DFT results

bismuth(III) telluride (Bi₂Te₃) (P2₁/m, monoclinic) | LDA | CBM effective mass 0.11 m0 [experiment: Bi2Te3 (tetradymite, R-3m): electron mass 0.58 m_e (density-of-states)]
ordered PbHgS₀.₅Te₁.₅ (P3m1, trigonal) | r2SCAN | E_f -0.2 eV/atom
BaAg2SnSe3Te (P1), -3% biaxial strain in the (001) plane | HSE06 | mean atomic volume 29 A^3/atom
Al2TaC2 (Immm), at 4.5 GPa | HISS | mean atomic volume 11 A^3/atom
Ta2Re2S6TeSe (Cm) | HSE06 | E_f -0.8 eV/atom
SbGaBr6 (R-3) | PBEsol | harmonic average of the effective mass of holes over crystal directions 0.995 m0
MnAl₆ (Cmcm, orthorhombic), shear strain of +2.4% between the [001] and [100] directions | r2SCAN | density of states N(E) averaged over approximately EF ± 0.4 eV 0.314 states/eV per atom | strain energy Es 1.740 meV/atom | σ_shear 1.547 GPa
MnFeCo₂Ni₄ (Pmm2, orthorhombic) | r2SCAN | mean atomic volume 11 A^3/atom